Calculated properties

compound, symmetry, case, method, remark, result
HfZrO4, Pc, "Al on Hf's site next to F on O's site, polar orthorhombic phase, Hf and Zr in alternate (001) planes, charge +1, spin 1/2, on the O site with 2 Hf and 1 Zr at a mean 2.11 Å, about C1 symmetry, nucleus: Zr with 7 O at 2.02 to 2.43 Å, 2.43 Å from the atom with the most spin", PBEsol on HSE06 geometries, "a lower, rearranged state exists; the isotropic part lacks core polarization", axial hyperfine parameter b of ⁹¹Zr (defined by A∥ = a + 2b) 0.34 MHz
amorphous Al2O3 on amorphous In3GaZn2O8, -, In atom (bonded to 5 O at 2.03 to 2.25 Å; 3.2 Å from the defect's centre; 5.1 Å into the amorphous In3GaZn2O8 from the interface) at an O vacancy with added 2 H (charge +4; 2.3 Å into the amorphous In3GaZn2O8 from the interface) in a stack, HSE06 ΔSCF, atoms' shifts narrowly missed their lab check; one small model of the interface; includes a wider rearrangement of the stack; an unsure alignment; the passivant doesn't stay bonded at the defect; the defect has rebonded away from its first site, change in the same atom's In 3d binding energy on introducing the defect 1.27 eV
SiC, P6₃mc, "WZ, (0001)[1-100] shear loading, other σ_ij = 0", PBEsol, -, shear component of the Cauchy stress at an imposed shear strain of 1.4% 2.10 GPa; shear component of the Cauchy stress at an imposed shear strain of 3.5% 5.22 GPa; shear component of the Cauchy stress at an imposed shear strain of 7% 10.3 GPa; shear component of the Cauchy stress at an imposed shear strain of 10.5% 15.0 GPa; shear component of the Cauchy stress at an imposed shear strain of 14% 19.4 GPa; shear component of the Cauchy stress at an imposed shear strain of 17.5% 23.2 GPa
amorphous oxide of In and Ga in the atomic ratio 3:1, -, "O atom (bonded to 2 In and 1 Ga; 3.99 Å from the defect) at interstitial H (charge +1; as a hydroxyl; nearest metals In at 2.4 Å, In at 2.4 Å, In at 2.8 Å, In at 2.9 Å and In at 2.9 Å)", r2SCAN, "such values missed their lab check; a learned potential made the glass; the sign means little, as η is near 1", ¹⁷O quadrupolar coupling constant C_Q 3.81 MHz; electric field gradient asymmetry parameter 0.95
bulk Ga2O3, C2/m, etch reaction 1/2 Ga2O3(s) + 3 HCl(g) + NMe3(g) → GaCl3(NMe3)(g) + 1.5 H2O(g), ωB97M-V//r2SCAN+rVV10, only r2SCAN+rVV10 has a lab check's verdict, ΔE_rxn per atom removed (overall reaction) -1.70 eV
C dangling bond (backed by three Si) with added OH near the interface of Al2O3 on 4H-SiC(0001), -, "1.0 Å deep in 4H-SiC, interface 2, C-face (000-1) 4H-SiC/Al₂O₃", HSE06, "one site in one model; the site was built around H, so may be tight; a lower structure may be missing; includes a wider rearrangement of the stack; involves a charge that breaks a bond of the interface's own; its depth differs with its charge; not checked against measurements", "dissociation energy into the defect plus a free OH radical (positive if bound), charge -1 conserved 3.21 eV; binding energy (positive if bound) relative to a free OH radical (Fermi level at mid-gap of 4H-SiC) 4.41 eV"
antipolar orthorhombic (Pbca) ZrO2 with Ba on 6.25% of the cation sites and Ta on 12.5% of the cation sites, -, "stress-free, one quasi-random Zr26Ta4Ba2O64 cell", LDA, not checked against measurements, energy relative to the polar orthorhombic Pca2_1 phase -15.3 meV per formula unit
amorphous SiO2 with 4.1 OH per nm², -, "band of the bend of OH bonded to Si (the 2nd highest in wavenumber of 3 such; one mode per cell) at the reacting site after the step O-H* + SiMe3(NC4H8) → O-SiMe2(NC4H8)* + CH4, 1.5 nm² cell", r2SCAN+rVV10, "such values missed their lab check in r2SCAN+rVV10; one small patch, and a learned potential made the glass; the product may have lower forms", harmonic frequency 1170 cm^-1
RuAl, Pm-3m, "chemical (antisite) disorder, long-range order 0.00, with 1 for full order and 0 for random, initialized ferromagnetically, frozen ions, averaged over directions, 1/ρ = 1/ρ↑ + 1/ρ↓", r2SCAN + Kubo-Greenwood on PBEsol geometries, "not checked against measurements; spin mixing could raise it; a cell changed shape, which a film might not allow; it may no longer have this structure; this functional tends to overestimate metals' moments; relaxed without spin", electrical resistivity in the T → 0 limit 193 μΩ cm
dissociation of adsorbed CHNH₂ into CNH₂* and H* on Al-terminated NiAl(100), -, -, optB88-vdW//rev-vdW-DF2, not checked against measurements, ΔE_r (each adsorbed species calculated separately) 0.59 eV
H-terminated Ge(100)-(2×1) (one H per dimer atom), -, "N atom (in F2N; bonded to 2 F, and to Ge of the surface) of reacted NF3 (split into F2N (on Ge) and F (on Ge)), coverage 0.78 × 10¹⁴ cm⁻²", HSE06 ΔSCF on r2SCAN+rVV10 geometries, "not checked against measurements; other products may be lower; less sure, as electrons probably drifted into a level that the hole pulls down", nitrogen 1s core-electron binding energy shift (ΔCEBE) from N bonded to 3 F in gaseous NF₃ -7.92 eV
reaction AlCpCl* → AlCl* + (Cp)* on Al-terminated D023-ZrAl3(110), -, -, rev-vdW-DF2, this method puts whole depositions too far uphill, ΔE_r (each adsorbed species calculated separately) 0.27 eV
the reaction Mo(HBr)(NH2)Br* → Mo(NH2)Br* + HBr* on Mo/N-terminated β-Mo2N(001), -, -, optB88-vdW//rev-vdW-DF2, the same calculation in rev-vdW-DF2 missed its lab check, "E_TS − E_IS, with the adsorbed reactant as initial state 0.11 eV"
monoclinic ZrO₂, -, "gold incorporated on the zirconium sublattice, charge -2, spin 1/2, about C1 symmetry, nucleus: Zr with 7 O at 2.07 to 2.30 Å, 3.05 Å from the atom with the most spin", r2SCAN on HSE06 geometries, not checked against measurements, quadrupole interaction constant eQV_zz/h for zirconium-91 -20.4 MHz
"Si(100)-(2×1), with one H on each dimer atom", -, "band of the scissor of CH2 bonded to C and N (mixed with the antisymmetric deformation of CH3 bonded to C; 3 modes per cell) at the reacting site after the step Si-H* + Hf(NEt2)4 → Si-Hf(NEt2)3* + HNEt2, 1.2 nm² cell", r2SCAN+rVV10, not checked against measurements; the product may have lower forms, IR band intensity per simulation cell (electric field along the surface normal) 1.6 km/mol
HfB₂, P6/mmm, "Ni in solid solution, element-rich limits at μ_i = μ_i(pure element) or where a vacancy formation energy reaches zero, other compounds neglected", r2SCAN, not checked against measurements; may not be converged with the cell's size; this route is in doubt, "Q_int (equilibrium, Hf-rich, from the most stable site) 7.90 eV; Q_int (equilibrium, B-rich, from the most stable site) 6.91 eV"